DFT results

We ran PBEsol on the (10-10) surface of MgSc2B6 (P6/mmm) (9.3 Å film) and found that its calculated bandgap energy is 0.00 eV.

When the CsScS2 (11-20) surface (#160) (t_film = 13.4 Å) is calculated with r2SCAN, the γ_surf is 0.41 J m⁻².

When TcP3 (#62) is calculated with r2SCAN, the formation enthalpy is -0.53 eV per atom.

We ran MEAM (force field) on FeCoNi3 (#107) and found that its G_Hill is 77.70 GPa, its Young's modulus (Voigt–Reuss–Hill average) is 205.3 GPa, its elastic stiffness constant C11 is 347.5 GPa, its elastic stiffness constant C12 is 80.56 GPa, its elastic stiffness constant C13 is 148.1 GPa and its elastic stiffness constant C33 is 272.0 GPa.

We ran PBEsol on a neutral O vacancy (site 1 of 4) in Mn3TeO8 (P2) (24-atom cell, from the pure elements) and found that its defect formation enthalpy ΔH_f is 3.15 eV.

When Cd4ZnS4Te (#119) is calculated with HSE06, the calculated bandgap energy is 1.28 eV.

We ran PBEsol on the (11-20) surface of FeNiGe (P63/mmc) (8.0 Å film) (remark: not the ground state) and found that its WF is 4.85 eV.

We ran vdW-DF3-opt2 on the AgCdInSe3 (010) surface (#8) (t_film = 6.4 Å) (remark: doubtful: it includes the strain energy of another functional's geometry) and found that its γ_surf is 0.43 J m⁻².